Calculations on NiCu2Al4 (Cmmm) (in the IrCu2Al4 lattice) with MACE-MPA-0 (machine-learned potential) yield a bulk modulus of 97 GPa.

Calculations on BaSnO3 (P4/mmm) (in the BaTiO3 lattice) with MS2 yield an electron effective mass of 0.24 electron masses. Experimentally, BaSnO3 (cubic perovskite, Pm-3m) has an electron mass of 0.19 m_e (film, 1.6e+19 carriers per cm³, at or below this carrier density).